PBEsol run on Hf₃Ir₅B₂ (#127), r2SCAN lattice parameters and atomic positions finished: product ρλ of resistivity and mean free path (constant mean free path, along a) = 184 ×10⁻¹⁶ Ω m², product ρλ of resistivity and mean free path (constant mean free path, along c) = 5.42 ×10⁻¹⁶ Ω m², product ρλ of resistivity and mean free path (constant mean free path, from the conductivity's mean over directions) = 15.4 ×10⁻¹⁶ Ω m²
r2SCAN run on Pt₂Si (#139) (remark: not checked against measurements) finished: product ρλ of resistivity and mean free path (constant mean free path, along a) = 17.1 ×10⁻¹⁶ Ω m², product ρλ of resistivity and mean free path (constant mean free path, along c) = 6.23 ×10⁻¹⁶ Ω m², product ρλ of resistivity and mean free path (constant mean free path, averaged over directions) = 10.8 ×10⁻¹⁶ Ω m²
PBEsol run on Pt₂CuIn (#123) (remark: not checked against measurements) finished: product ρλ of resistivity and mean free path (constant mean free path, along a) = 18.5 ×10⁻¹⁶ Ω m², product ρλ of resistivity and mean free path (constant mean free path, along c) = 11.5 ×10⁻¹⁶ Ω m², product ρλ of resistivity and mean free path (constant mean free path, averaged over directions) = 15.4 ×10⁻¹⁶ Ω m²
r2SCAN run on PtPb₂ (#140), r2SCAN lattice parameters and atomic positions finished: product ρλ of resistivity and mean free path (constant mean free path, along a) = 11.8 ×10⁻¹⁶ Ω m², product ρλ of resistivity and mean free path (constant mean free path, along c) = 19.7 ×10⁻¹⁶ Ω m², product ρλ of resistivity and mean free path (constant mean free path, from the conductivity's mean over directions) = 13.6 ×10⁻¹⁶ Ω m²
r2SCAN run on Ca₂MgPt₂ (#71) (remark: not checked against measurements) finished: product ρλ of resistivity and mean free path (constant mean free path, along a) = 13.1 ×10⁻¹⁶ Ω m², product ρλ of resistivity and mean free path (constant mean free path, along b) = 12.8 ×10⁻¹⁶ Ω m², product ρλ of resistivity and mean free path (constant mean free path, along c) = 20.2 ×10⁻¹⁶ Ω m², product ρλ of resistivity and mean free path (constant mean free path, averaged over directions) = 14.7 ×10⁻¹⁶ Ω m²
PBEsol run on ZrCo3B2 (P6/mmm) (remark: not checked against measurements; the lattice has imaginary phonons at 295 K in one or more functionals) finished: product ρλ of resistivity and mean free path (constant mean free path, along a) = 23.1 ×10⁻¹⁶ Ω m², product ρλ of resistivity and mean free path (constant mean free path, along c) = 4.52 ×10⁻¹⁶ Ω m², product ρλ of resistivity and mean free path (constant mean free path, averaged over directions) = 9.75 ×10⁻¹⁶ Ω m²
r2SCAN with spin–orbit coupling run on ScRuP (#189), r2SCAN lattice parameters and atomic positions finished: product ρλ of resistivity and mean free path (constant mean free path, along a) = 94.9 ×10⁻¹⁶ Ω m², product ρλ of resistivity and mean free path (constant mean free path, along c) = 6.48 ×10⁻¹⁶ Ω m², product ρλ of resistivity and mean free path (constant mean free path, from the conductivity's mean over directions) = 17.1 ×10⁻¹⁶ Ω m²
LAK run on LaNi5P3 (Cmcm), r2SCAN structure, axes a < c < b finished: product ρλ of resistivity and mean free path (constant mean free path, along a) = 14.6 ×10⁻¹⁶ Ω m², product ρλ of resistivity and mean free path (constant mean free path, along b) = 21.3 ×10⁻¹⁶ Ω m², product ρλ of resistivity and mean free path (constant mean free path, along c) = 20.0 ×10⁻¹⁶ Ω m², product ρλ of resistivity and mean free path (constant mean free path, from the conductivity's mean over directions) = 18.2 ×10⁻¹⁶ Ω m²
PBEsol run on PbTaSe2 (P-6m2), r2SCAN structure (remark: the lattice has imaginary phonons at 295 K in one or more functionals) finished: product ρλ of resistivity and mean free path (constant mean free path, along a) = 14.8 ×10⁻¹⁶ Ω m², product ρλ of resistivity and mean free path (constant mean free path, along c) = 52.0 ×10⁻¹⁶ Ω m², product ρλ of resistivity and mean free path (constant mean free path, from the conductivity's mean over directions) = 19.5 ×10⁻¹⁶ Ω m²
r2SCAN run on Lu5Ge3C (P63/mcm), r2SCAN structure finished: product ρλ of resistivity and mean free path (constant mean free path, along a) = 52.4 ×10⁻¹⁶ Ω m², product ρλ of resistivity and mean free path (constant mean free path, along c) = 13.9 ×10⁻¹⁶ Ω m², product ρλ of resistivity and mean free path (constant mean free path, from the conductivity's mean over directions) = 27.2 ×10⁻¹⁶ Ω m²
r2SCAN run on CaZnSi (P63/mmc), r2SCAN structure finished: product ρλ of resistivity and mean free path (constant mean free path, along a) = 91.0 ×10⁻¹⁶ Ω m², product ρλ of resistivity and mean free path (constant mean free path, along c) = 91.6 ×10⁻¹⁶ Ω m², product ρλ of resistivity and mean free path (constant mean free path, from the conductivity's mean over directions) = 91.2 ×10⁻¹⁶ Ω m²
HSE06 run on Y2Ni2Sn (Immm), r2SCAN structure, axes a < b < c finished: product ρλ of resistivity and mean free path (constant mean free path, along a) = 16.2 ×10⁻¹⁶ Ω m², product ρλ of resistivity and mean free path (constant mean free path, along b) = 27.8 ×10⁻¹⁶ Ω m², product ρλ of resistivity and mean free path (constant mean free path, along c) = 14.8 ×10⁻¹⁶ Ω m², product ρλ of resistivity and mean free path (constant mean free path, from the conductivity's mean over directions) = 18.1 ×10⁻¹⁶ Ω m²
PBEsol run on Rh₂As (#225) (remark: not checked against measurements) finished: product ρλ of resistivity and mean free path (constant mean free path) = 10.2 ×10⁻¹⁶ Ω m²
PBEsol run on BaHg₂Tl₂ (#136), r2SCAN lattice parameters and atomic positions finished: product ρλ of resistivity and mean free path (constant mean free path, along a) = 37.5 ×10⁻¹⁶ Ω m², product ρλ of resistivity and mean free path (constant mean free path, along c) = 22.6 ×10⁻¹⁶ Ω m², product ρλ of resistivity and mean free path (constant mean free path, from the conductivity's mean over directions) = 30.7 ×10⁻¹⁶ Ω m²
r2SCAN with spin–orbit coupling run on β-LiPb, r2SCAN lattice parameters and atomic positions (remark: the lattice has imaginary phonons at 295 K in one or more functionals) finished: product ρλ of resistivity and mean free path (constant mean free path) = 10.4 ×10⁻¹⁶ Ω m²
LAK run on Pd3Pb (Pm-3m), r2SCAN structure finished: product ρλ of resistivity and mean free path (constant mean free path) = 53.4 ×10⁻¹⁶ Ω m²
HSE06 run on L21 ScAg₂In, r2SCAN lattice parameters and atomic positions finished: product ρλ of resistivity and mean free path (constant mean free path) = 16.1 ×10⁻¹⁶ Ω m²
PBEsol run on Re₃As₇ (#229), r2SCAN lattice parameters and atomic positions finished: product ρλ of resistivity and mean free path (constant mean free path) = 27.5 ×10⁻¹⁶ Ω m²
r2SCAN with spin–orbit coupling run on NbRh (#123), r2SCAN lattice parameters and atomic positions (remark: the lattice has imaginary phonons at 295 K in one or more functionals) finished: product ρλ of resistivity and mean free path (constant mean free path, along a) = 5.88 ×10⁻¹⁶ Ω m², product ρλ of resistivity and mean free path (constant mean free path, along c) = 5.75 ×10⁻¹⁶ Ω m², product ρλ of resistivity and mean free path (constant mean free path, from the conductivity's mean over directions) = 5.84 ×10⁻¹⁶ Ω m²
r2SCAN with spin–orbit coupling run on cubic Laves phase TaCr₂, r2SCAN lattice parameters and atomic positions finished: product ρλ of resistivity and mean free path (constant mean free path) = 10.4 ×10⁻¹⁶ Ω m²
r2SCAN with spin–orbit coupling run on HfP₂ (#62), r2SCAN-relaxed structure, b < a < c finished: product ρλ of resistivity and mean free path (constant mean free path, along a) = 42.4 ×10⁻¹⁶ Ω m², product ρλ of resistivity and mean free path (constant mean free path, along b) = 60.5 ×10⁻¹⁶ Ω m², product ρλ of resistivity and mean free path (constant mean free path, along c) = 111 ×10⁻¹⁶ Ω m², product ρλ of resistivity and mean free path (constant mean free path, from the conductivity's mean over directions) = 61.1 ×10⁻¹⁶ Ω m²
LAK run on BaGaGe (P63/mmc), r2SCAN structure finished: product ρλ of resistivity and mean free path (constant mean free path, along a) = 25.5 ×10⁻¹⁶ Ω m², product ρλ of resistivity and mean free path (constant mean free path, along c) = 28.7 ×10⁻¹⁶ Ω m², product ρλ of resistivity and mean free path (constant mean free path, from the conductivity's mean over directions) = 26.5 ×10⁻¹⁶ Ω m²
r2SCAN with spin–orbit coupling run on SrIrP (P213), r2SCAN structure finished: product ρλ of resistivity and mean free path (constant mean free path) = 39.9 ×10⁻¹⁶ Ω m²
PBEsol run on Cu5As2 (Ibam), r2SCAN structure, axes c < a < b finished: product ρλ of resistivity and mean free path (constant mean free path, along a) = 12.1 ×10⁻¹⁶ Ω m², product ρλ of resistivity and mean free path (constant mean free path, along b) = 13.5 ×10⁻¹⁶ Ω m², product ρλ of resistivity and mean free path (constant mean free path, along c) = 14.5 ×10⁻¹⁶ Ω m², product ρλ of resistivity and mean free path (constant mean free path, from the conductivity's mean over directions) = 13.3 ×10⁻¹⁶ Ω m²
PBEsol run on PdSn₄ (#68), r²SCAN meta-GGA geometry, axes labelled b, a, c from longest to shortest finished: product ρλ of resistivity and mean free path (constant mean free path, along a) = 16.8 ×10⁻¹⁶ Ω m², product ρλ of resistivity and mean free path (constant mean free path, along b) = 19.6 ×10⁻¹⁶ Ω m², product ρλ of resistivity and mean free path (constant mean free path, along c) = 17.2 ×10⁻¹⁶ Ω m², product ρλ of resistivity and mean free path (constant mean free path, from the conductivity's mean over directions) = 17.8 ×10⁻¹⁶ Ω m²
r2SCAN with spin–orbit coupling run on cubic Laves phase NaPt₂, r2SCAN lattice parameters and atomic positions finished: product ρλ of resistivity and mean free path (constant mean free path) = 13.9 ×10⁻¹⁶ Ω m²
LAK run on Ti₂AlC MAX phase (remark: not checked against measurements) finished: product ρλ of resistivity and mean free path (constant mean free path, along a) = 12.3 ×10⁻¹⁶ Ω m², product ρλ of resistivity and mean free path (constant mean free path, along c) = 49.1 ×10⁻¹⁶ Ω m², product ρλ of resistivity and mean free path (constant mean free path, averaged over directions) = 16.4 ×10⁻¹⁶ Ω m²
HSE06 run on BaPtAs₂ (#63), r²SCAN meta-GGA geometry, axes labelled b, a, c from longest to shortest finished: product ρλ of resistivity and mean free path (constant mean free path, along a) = 18.9 ×10⁻¹⁶ Ω m², product ρλ of resistivity and mean free path (constant mean free path, along b) = 57.2 ×10⁻¹⁶ Ω m², product ρλ of resistivity and mean free path (constant mean free path, along c) = 16.1 ×10⁻¹⁶ Ω m², product ρλ of resistivity and mean free path (constant mean free path, from the conductivity's mean over directions) = 22.6 ×10⁻¹⁶ Ω m²
PBEsol run on Ba₃Ga₂Al₃ (#194), r2SCAN lattice parameters and atomic positions finished: product ρλ of resistivity and mean free path (constant mean free path, along a) = 34.0 ×10⁻¹⁶ Ω m², product ρλ of resistivity and mean free path (constant mean free path, along c) = 22.9 ×10⁻¹⁶ Ω m², product ρλ of resistivity and mean free path (constant mean free path, from the conductivity's mean over directions) = 29.3 ×10⁻¹⁶ Ω m²
LAK run on beta-Ta₂H, relaxed using the r2SCAN functional, a the shortest axis and c the longest finished: product ρλ of resistivity and mean free path (constant mean free path, along a) = 8.33 ×10⁻¹⁶ Ω m², product ρλ of resistivity and mean free path (constant mean free path, along b) = 10.1 ×10⁻¹⁶ Ω m², product ρλ of resistivity and mean free path (constant mean free path, along c) = 10.1 ×10⁻¹⁶ Ω m², product ρλ of resistivity and mean free path (constant mean free path, from the conductivity's mean over directions) = 9.44 ×10⁻¹⁶ Ω m²
r2SCAN run on PdAl₂ (#225), r2SCAN lattice parameters and atomic positions finished: product ρλ of resistivity and mean free path (constant mean free path) = 7.87 ×10⁻¹⁶ Ω m²
r2SCAN run on Zr₃Al₃C₅ (#194), r2SCAN lattice parameters and atomic positions finished: product ρλ of resistivity and mean free path (constant mean free path, along a) = 22.4 ×10⁻¹⁶ Ω m², product ρλ of resistivity and mean free path (constant mean free path, along c) = 1370 ×10⁻¹⁶ Ω m², product ρλ of resistivity and mean free path (constant mean free path, from the conductivity's mean over directions) = 33.3 ×10⁻¹⁶ Ω m²